Calculated properties

With HSE06 on r2SCAN geometries, we obtain for interstitial O at the Si core of the basal 90° Shockley partial in silicon carbide (SiC) [P6_3mc] (4H polytype, Burgers vector 1/3⟨1-100⟩, line along ⟨11-20⟩, glide plane (0001), core structure: glide set, with the single-period reconstruction, one defect per 12.3 Å of line) (remark: not checked against measurements) a most stable charge state (at the core, Fermi level at mid-gap) of 0.00 e, a most stable charge state (in the bulk, Fermi level at mid-gap) of 0.00 e, a transition level above the bulk valence band (+2/0, at the core) of 0.90 eV and a transition level above the bulk valence band (0/-2, in the bulk) of 2.50 eV.